Compound; Symmetry; System; Method; Remark; top zone-centre optical mode [cm^-1]
WMo; Cmmm, orthorhombic; -1.2% biaxial strain in the (001) plane; EAM (force field); without LO-TO splitting; 267
InGaSe3; R32; -; MACE-MPA-0 (machine-learned potential); without LO-TO splitting; 192
ZrS2; -; sheet; GGA-PBEsol; without LO-TO splitting; 342
VTaWC3; P3m1, trigonal; -; SevenNet-l3i5 (machine-learned potential); without LO-TO splitting; 670